Calculated properties

Task: estimate the Boltzmann equation in r2SCAN+rVV10 result for ReF4 (rhenium tetrafluoride) [I4/mmm] (temperature: 300) (remark: without scattering by spins).
Answer: mean lattice contribution to the thermal conductivity at room temperature in r2SCAN (r2SCAN+vdW for layered and chain materials) 7.70 W/(m·K), 300 K lattice thermal conductivity (LTC) in the lowest-κ direction from r2SCAN Boltzmann transport calculations 2.77 W/(m·K) and ratio of maximum to minimum directional lattice thermal conductivity at room temperature from the Boltzmann transport equation with the r2SCAN functional 3.65